crystal; system; theory; remark; result
interstitial Cl in amorphous In-Ga-Zn oxide (In:Ga:Zn = 10:1:1); mean over sites; DD-PBE0; "a learned potential made the glass; not checked against measurements; a lower hop is often missed; one hop doesn't show how mobile it is"; minimum Cl jump barrier, charge state -1 1.89 eV
H interstitial in amorphous SnO2; mean over sites; HSE06 (relaxed in HSE06); "a learned potential made the glass; not checked against measurements; only 6 of 18 sites gave a value; in r2SCAN it would probably ionise first at some sites"; lowest barrier for a single H hop between metal atoms, charge state -1 0.81 eV
single F-for-O substitution in an amorphous oxide with cation composition In:Ga:Zn = 4:2:3; mean over sites; HSE06; "a learned potential made the glass; not checked against measurements; a lower hop is often missed; one hop doesn't show how mobile it is"; minimum F jump barrier, charge state +1 1.66 eV
fluorine interstitial (F_i) in a-In-Ga-Zn-O with In:Ga:Zn = 2:1:2; mean over sites; HSE06 (relaxed in HSE06); "a learned potential made the glass; not checked against measurements; a lower hop is often missed; one hop doesn't show how mobile it is"; minimum F jump barrier, charge state -1 0.77 eV
interstitial H in amorphous In-Ga-Zn oxide (In:Ga:Zn = 5:1:3); mean over 4 sites with 3 In around the hydroxyl's O; HSE06; "a learned potential made the glass; not checked against measurements"; Em,min for one proton hop to another O, q = +1 0.56 eV
substitutional fluorine impurity (F_O) in an amorphous oxide of Ga and Zn in the atomic ratio 5:1; mean over 7 sites with 2 Ga around the defect's anion; HSE06; "a learned potential made the glass; not checked against measurements; a lower hop is often missed; one hop doesn't show how mobile it is"; minimum F jump barrier, charge state +1 1.26 eV
chlorine-on-oxygen substitutional defect in InGaZnO4 (amorphous, low density, 5.24 g/cm³); mean over sites; DD-PBE0; "a learned potential made the glass; not checked against measurements; only 4 of 8 sites gave a value; a lower hop is often missed; one hop doesn't show how mobile it is; the sites that gave a value needn't be typical"; minimum Cl jump barrier, charge state +1 1.54 eV
single H trapped in an O vacancy in amorphous In2O3 (150-atom models); mean over sites; DD-PBE0; "a learned potential made the glass; not checked against measurements; only 5 of 12 sites gave a value; in r2SCAN it would probably ionise first at some sites"; lowest saddle-point energy relative to the metal-bound H state for a single hop to a hydroxyl, q = +1 1.10 eV
F_i defect in amorphous In-Zn oxide, cation ratio In:Zn = 1:1; mean over 3 sites with 1 In + 1 Zn around the defect's anion; HSE06; "a learned potential made the glass; not checked against measurements; a lower hop is often missed; one hop doesn't show how mobile it is"; minimum F jump barrier, charge state -1 0.76 eV
an O vacancy in amorphous In-Si-Zn oxide (In:Si:Zn = 3:1:2); mean over 6 sites with 3 In + 1 Zn around the O site; HSE06; "a learned potential made the glass; not checked against measurements"; minimum single-hop barrier for vacancy migration, q = +2 0.69 eV
V_O defect in amorphous In-Sn-Zn oxide, In/Sn/Zn = 3/1/2; mean over sites; DD-PBE0; "a learned potential made the glass; not checked against measurements; only 6 of 24 sites gave a value; in r2SCAN it would probably ionise first at most sites; a larger cell would probably lower r2SCAN's barrier at most sites"; minimum single-hop barrier for vacancy migration, q = 0 1.67 eV
interstitial H in amorphous In-Ga-Sn oxide (In:Ga:Sn = 1:1:1); mean over sites; HISS; "a learned potential made the glass; not checked against measurements; in r2SCAN it would probably ionise first at some sites"; lowest barrier for a single H hop between metal atoms, charge state -1 0.78 eV